DFT results

formula	symmetry	theory	result
Ca<sub>2</sub>PtAg	Fm-3m	r²SCAN	reflectance (450 nm) 43 %; reflectance (550 nm) 65 %; reflectance (633 nm) 68 %; reflectance (650 nm) 68 %
Cs<sub>5</sub>O<sub>2</sub>	C2/c	r2SCAN+rVV10	electrons per atom (filled shells, Cs 5p) 5.9; band centre from the Fermi level (filled shells, Cs 5p) -10.03 eV; electrons per atom (filled shells, O 2p) 5.4; band centre from the Fermi level (filled shells, O 2p) -1.57 eV
La2Mg3Zn	R-3m	r²SCAN	volume 26.1 Å³ per atom
GeS	Pmma	r2SCAN+rVV10	reflectance (450 nm) 21 %; reflectance (550 nm) 20 %; reflectance (633 nm) 23 %; reflectance (650 nm) 24 %
Cs3Ag2CdBr9	P-3m1	r2SCAN+rVV10	plasma frequency 1.65 eV; rms Fermi velocity 3.87 ×10⁵ m/s; resistivity times mean free path 75.5 ×10⁻¹⁶ Ω m²; lowest plasma frequency 1.43 eV; highest plasma frequency 1.76 eV; resistivity times mean free path along best axis 67.6 ×10⁻¹⁶ Ω m²
Ta6Mo5Cr	Immm	r²SCAN	field gradient Vzz (Cr) 0.53 ×10²¹ V/m²; field gradient's asymmetry (Cr) 0.31; quadrupole coupling size (Cr) 1.91 MHz; highest NQR line (Cr) 0.971 MHz
KMn(HCO<sub>2</sub>)<sub>3</sub>	C2/c	r2SCAN+U	electrons per atom (filled shells, K 3p) 6.0; band centre from the valence band top (filled shells, K 3p) -12.32 eV; electrons per atom (filled shells, Mn 3d) 5.2; band centre from the valence band top (filled shells, Mn 3d) -2.11 eV; electrons per atom (filled shells, H 1s) 0.8; band centre from the valence band top (filled shells, H 1s) -6.56 eV
La<sub>2</sub>CoGaSn	P4/mmm	r²SCAN	plasma frequency 3.12 eV; rms Fermi velocity 4.31 ×10⁵ m/s; resistivity times mean free path 23.5 ×10⁻¹⁶ Ω m²; lowest plasma frequency 2.82 eV; highest plasma frequency 3.26 eV; resistivity times mean free path along best axis 21.6 ×10⁻¹⁶ Ω m²